Simulation summary

ScAuO3 (Cmmm) was studied in SCAN+rVV10, where its harmonic mean of the directional hole effective masses equals 2.068 mₑ. Within optB88-vdW, Sn4S6TeSe (P1) (remark: doubtful) is found to have a harmonic mean of the directional hole effective masses of 0.730 mₑ.